bare (111)-oriented nickel surface, ordered monolayer of the phosphonic acid C12H24F3O3P (R-PO(OH)2 → RPO3H* + ½ H2, R = 12,12,12-trifluorododecyl), 3.21 molecules per nm², 1 per cell | optB88-vdW on rev-vdW-DF2 geometries (remark: not checked against measurements; uncertain by about 0.2 μB) | change in spin moment of the ferromagnetic slab upon adsorption 0.1 μB per molecule
bare (0001)-oriented cobalt surface, ordered monolayer of the carboxylic acid C12H22O2 (R-COOH → RCOO* + ½ H2, R = undec-10-enyl), 3.81 molecules per nm², 1 per cell | BEEF-vdW on rev-vdW-DF2 geometries (remark: not checked against measurements; uncertain by about 0.2 μB) | change in spin moment of the ferromagnetic slab upon adsorption 0.0 μB per molecule